First-principles data

| Compound | Space group | Case | Functional | Remark | Result | experimental value |
|---|---|---|---|---|---|---|
| Ag$_{3}$AsSe$_{3}$ | No. 161 | - | mBJ | - | hole effective mass (harmonic mean over directions) 0.382 m₀ | - |
| ordered Mg$_{0.25}$Zn$_{0.75}$O | No. 9 | -3% (001) biaxial strain | rigid-ion Morse (force field) | - | mean atomic volume 11.5 Å^3/atom | - |
| InSc$_{4}$YN$_{6}$ | No. 8 | +1% (100) biaxial strain | r2SCAN meta-GGA | - | mean atomic volume 12.4 Å^3/atom | - |
| Nb$_{2}$TaHfN$_{4}$ | No. 156 | - | DFT (PBEsol) | - | density 11.72 g/cc; nearest-neighbor distance averaged over all atoms 2.193 angstrom; a-axis lattice constant 2.987 angstrom; lattice constant c 11.03 angstrom; average distance from the Hf site to its 6 nearest neighbors 2.240 angstrom | - |
| ScLaO$_{3}$ | No. 156 | - | MACE-MPA-0+D3(BJ) (machine-learned potential) | without LO-TO splitting | maximum zone-center phonon frequency (no LO-TO splitting) 566 cm-1 | - |
| ordered MoS$_{1.5}$Se$_{0.5}$ | No. 12 | - | GFN1-xTB (tight binding) | - | hole effective mass (harmonic mean over directions) 1.307 m₀ | - |
| Sc3AlO6 | Pm | on the lattice of AlGa3O6 | DFT (PBE) | - | computed energy gap 2.88 eV | - |
| NbTa$_{2}$N$_{3}$ | No. 25 | - | DFT (PBEsol) | - | mean density of states in a window of roughly ±0.4 eV centred on E$_{F}$ 0.116 states/eV per atom | - |
| AlBN$_{2}$ | No. 189 | - | DFT-LDA | doubtful: it includes the strain energy of another functional's geometry | ΔE$_{f}$ -1.15 eV atom⁻¹ | - |
| InCo$_{2}$Sc$_{6}$ | No. 71 | - | DFT (PBE) | - | ΔE$_{f}$ -0.33 eV atom⁻¹ | - |
| wurtzite AlAs | - | -1.5% (0001) biaxial strain | DFT-LDA | - | ε(0) 11.3 | unstrained AlAs (zincblende, F-43m): static permittivity 10.1 (300 K) |
| Nb$_{4}$Zr$_{2}$C$_{3}$N$_{3}$ | No. 156 | - | SevenNet-0 (machine-learned potential) | - | mean atomic volume 11.7 Å^3/atom | - |
| SbO$_{2}$ | No. 225 | - | DFT (PBEsol) | - | density 7.111 g/cc; nearest-neighbor distance averaged over all atoms 2.268 angstrom; a-axis lattice constant 5.237 angstrom; average distance from the Sb site to its 8 nearest neighbors 2.268 angstrom | SbO2 (orthorhombic, Pna21): density 6.64 g/cm³ (298 K) |
| Sc$_{2}$YN$_{3}$ | No. 139 | +0.8% (001) biaxial strain | LAK | - | E(ε) − E(0) 1.810 meV per atom; average in-plane normal stress (+ tensile, − compressive) 3.040 GPa | - |
| Ti$_{2}$NiMnO$_{6}$ | No. 146 | - | DFT (PBE) | not the ground state | magnetization M 0.68 μ_B/atom | - |
| BaCaSn2O6 | P4/mmm | - | rigid-ion Morse (force field) | - | frequency of the lowest Γ-point optical mode (negative values denote imaginary frequencies) -42.28 cm-1 | - |